{"compound": "Al2InNi3", "system": "(110) slab, about 8 Å thick (on the ordered crystal's own axes), with Ga for the outermost Al", "method": "HSE06", "remark": "doubtful", "workfunction [eV]": 4.65}
{"compound": "W2TiMoSi4", "space_group": "Pmm2", "system": "As substituting for Si (next to 4 Mo, 6 Si and 2 W), 1 in 16", "method": "r²SCAN", "DOS within ~0.4 eV of EF [states/eV per atom]": 0.468}
{"compound": "La2Rh3Ge", "space_group": "P63/mmc", "system": "(10-10) surface, 4.9 Å film", "method": "HSE06", "DOS within ~0.2 eV of EF [states/eV per atom]": 0.785}
{"compound": "Sc4TiIr5", "space_group": "P4/mmm", "system": "(110) surface, 4.4 Å film", "method": "PBEsol", "E_surf [J/m2]": 1.93}